DFT results

According to r²SCAN+rVV10, perovskite SrTiO3 with 2 Er for Ti and 1 O vacancy in 4 formula units (lowest arrangement found, stress-free, space group Pm) (remark: not checked against measurements) has an effective coordination number (ECN) of titanium of 5, a largest Ti displacement magnitude u_max from ideal positions of 0.27 Å, a mean erbium–ligand distance of 2.213 Å, a shortest Er bond length of 2.147 Å, an effective coordination number (ECN) of erbium of 5.9 and a largest Er displacement magnitude u_max from ideal positions of 0.06 Å. At the LDA on r²SCAN+rVV10 geometries level, an unsupported (112) nanosheet comprising 8 cationic layers of t-Hf0.5Zr0.5O2 (P42/nmc) (planes indexed in a 3.6 × 3.6 × 5.2 Å lattice, alternating hafnium and zirconium planes, oxygen adatoms bound as peroxide at 1 per 37 Å² on each face) (remark: not checked against measurements; rough, as the bare film leaves this phase) shows a surface peroxide formation energy E_f per extra O atom (bare slab reference, O2 reservoir, negative if favorable) of -0.351 eV. At the r²SCAN+rVV10 level, wurtzite AlN with Ti on 8.33% of the cation sites and C on 8.33% of the anion sites (0 GPa, Al44Ti4C4N44 quasirandom supercell, single configuration, one polar domain) shows a clamped-ion contribution to the piezoelectric constant e33 of -0.52 C/m², an e33^int of 2.29 C/m² and a C33 (clamped-ion) of 443 GPa. According to r²SCAN+rVV10 with HSE06 band edges + a hydrogenic model with r²SCAN's band mass, an erbium atom occupying a germanium lattice site in α-GeTe (space group R3m, rhombohedral) (remark: spin-orbit coupling matters here, and is left out; this method missed its lab check; 4f levels left out) has a (0/+1) CTL above the VBM of 0.72 eV and a (0/+1) CTL below the CBM of 0.00 eV. At the r²SCAN level, H(i) in 2H-WS2 (space group P6_3/mmc) (2H polytype, at the measured lattice, charge +1, D3h symmetry, local vibrational mode: the 3rd highest of 3, mostly of atoms other than the defect's H, in a phonon gap) (remark: its lab check passed, but had no case like this) shows a mode frequency (harmonic) of 204 1/cm. According to binary-encounter-Bethe (BEB) theory on Hartree-Fock orbitals with an ωB97M-V threshold, gaseous PbI4 (name: lead tetraiodide) (remark: not checked against measurements; too low, as an outer core shell is left out) has an electron-impact TICS at 70 eV of 24.9 Å², an electron-impact TICS at 100 eV of 22.4 Å², an electron-impact TICS at 200 eV of 16.0 Å², an electron-impact TICS at 500 eV of 8.64 Å² and an electron-impact TICS at 1000 eV of 5.06 Å². At the binary-encounter-Bethe (BEB) theory on Hartree-Fock orbitals with an ωB97M-V threshold level, gaseous O3 (name: ozone) (remark: not checked against measurements; its ionization threshold is unsure; spin-contaminated) shows an electron-impact TICS at 15 eV of 0.100 Å², an electron-impact TICS at 20 eV of 0.551 Å², an electron-impact TICS at 30 eV of 1.62 Å², an electron-impact TICS at 50 eV of 2.94 Å², an electron-impact TICS at 70 eV of 3.53 Å² and an electron-impact TICS at 100 eV of 3.81 Å². According to HSE06 (partly with r²SCAN force constants) + T-matrix and Boltzmann transport, Sb(P) in zinc blende InP (1e20 neutral defects per cm³ at 300 K, in the relaxation time approximation) (remark: the same calculation in r2SCAN missed its lab check) has a 50% accumulation frequency of the lattice thermal conductivity of 1.3 THz and a phonon mean free path at 50% cumulative thermal conductivity of 280 nm. According to HSE06-D3(BJ)//r²SCAN+rVV10, the reaction O-H* + HfCp(NMe2)3 → O-Hf(C5H5)(NMe2)2* + HNMe2 (first ligand exchange) on hydroxylated monoclinic ZrO2(001), with 7.5 bridging OH per nm² (1.07 nm² cell) (remark: not checked against measurements; includes a rearrangement after desorption) has a desorption energy of the gas-phase product of -0.23 eV. According to transition-state theory with Eckart tunneling on ωB97M-V//ωB97X-D3(BJ), the gas-phase abstraction Rh(C2H4)2(acac) + CH3 → Rh(CH3C(O)CHC(CH2)O)(C2H4)2 + CH4 (acac: acetylacetonate) (remark: not checked against measurements) has a log10 k_HPL at 100 °C (k in cm³/molecule/s) of -17.6, a log10 k_HPL at 200 °C (k in cm³/molecule/s) of -16.7, a log10 k_HPL at 300 °C (k in cm³/molecule/s) of -16.0 and a log10 k_HPL at 400 °C (k in cm³/molecule/s) of -15.5. According to rev-vdW-DF2//r²SCAN+rVV10, the etch step (*O)2(*SiH)SiH + H(g) → (*O)(*SiH)SiH2 + *O• (H• breaking the Si-O back bond, from the Si side; O inserted in two of its back bonds) on Si(100)-(2×1), with one H on each dimer atom (1.18 nm² cell) (remark: not checked against measurements; other bonds change too) has a reaction energy relative to the separated reactants of -1.81 eV. At the RPBE on rescaled r²SCAN geometries level, a self-supporting film (orientation (111), thickness 1.24 nm) of NiSi2 (space group Fm-3m) (12 atomic planes, both surfaces ending in Si 0.78 Å above the adjacent Ni plane as cut, ordered H overlayer adsorbed on the upper surface at a coverage of 8 atoms nm⁻²) (remark: not checked against measurements) shows an adsorption energy per H atom relative to ½ H2 (negative = bound, no ZPE) of -0.20 eV.